Q: What does r2SCAN give for cubic Hf2TcCu in Fm-3m?
A: The magnetization M is 0.00 Bohr magnetons per atom.

Task: estimate the r²SCAN+U result for rhombohedral NiSnF6 in R-3.
Answer: calculated Eg^dir 4.54 eV

Task: estimate the HSE06 result for monoclinic CsAgAu2S2 in C2/m.
Answer: calculated band gap 2.32 eV

Q: What does HSEsol give for BaMg3Se4 in I-42m?
A: The calculated band gap is 2.49 eV.

Q: What does r2SCAN give for hexagonal V3PTe3 in P6_3/m?
A: The V/N is 23.4 Å3/atom.

Task: estimate the r²SCAN+rVV10 result for monoclinic IrTe2Cl in P2_1/m.
Answer: ρ 7.55 g/cm^3, decomposition energy ΔEd (compound minus competing phases) 151 meV/atom and cohesive energy 3.88 eV per atom

Q: What does r²SCAN+rVV10 give for rhombohedral Ba2Ca2P2Te in R-3m?
A: The magnetization M is 0.00 Bohr magnetons per atom.

Q: What does HSEsol give for Rb2CuBi in Cmcm?
A: The magnetization M is 0.00 Bohr magnetons per atom.